DFT results

GaLuO3 (R3m) by HSE06@PBE → calculated band gap 2.83 eV
SiCl2F3I (Cmce), under an applied pressure of 1 GPa by HSE06+D3(BJ) → electron band mass 1.35 mₑ
AuPbBi (P3m1), (0001) biaxial strain, ε = -1% by PBEsol (remark: doubtful) → energy difference ΔE with respect to the unstrained lattice 0.797 meV atom⁻¹
Pu (Fm-3m) by OFR2 (remark: not the ground state) → magnetization M 4.06 μB/atom
HgGaBr4 (P-1), (001) biaxial strain, ε = +4.5% by PET-OMAD-S+D3(BJ) (machine-learned potential) → mean atomic volume 30.3 Å³ per atom
C7H4I2Se (P2_1/m) by DD-RSH-CAM → calculated band gap 2.09 eV
CrPt2In (P4/mmm), (001) biaxial strain, ε = -1.2% by LDA → magnetization M 0.00 μB/atom
La2VNiO6 (R-3), (0001) biaxial strain, ε = +0.5% by r2SCAN (remark: not the ground state) → mean atomic volume 11.9 Å³ per atom
TiPt4Cu (F-43m) by EAM (force field) → softest optical mode frequency at q = 0 (negative if unstable) -42.14 cm⁻¹
MnFeCo16 (C2/m) by r2SCAN → mean atomic volume 11.0 Å³ per atom
CrRh2Se4 (C2/m), UUD spin structure by r2SCAN (remark: doubtful) → magnetic energy difference ΔE vs. the FM-start calculation -19.48 meV per Cr atom
CsCrSO6 (P312) by mBEEF → directional harmonic mean hole mass ⟨1/mh*⟩⁻¹ 1.502 mₑ, max. atomic spin moment ms 1.242 Bohr magnetons
PtNiAl2 (Fm-3m) by LDA → softest optical mode frequency at q = 0 (negative if unstable) 128.2 cm⁻¹
Nb3Ru5Ni4 (Pmmm), (100) biaxial strain, ε∥ = -3%, ε⊥ = 0 by r2SCAN → calculated band gap 0.00 eV
Ta7In (Cmmm) by HSEsol → DOS within ~0.2 eV of EF 0.588 states/eV per atom
δ-AuSn (P6_3/mmc), (0001) biaxial strain, ε∥ = +2%, ε⊥ = 0 by HSE06 → calculated band gap 0.00 eV [experiment: unstrained AuSn (B8_1, P63/mmc): band gap 0 eV (a metal, no gap)]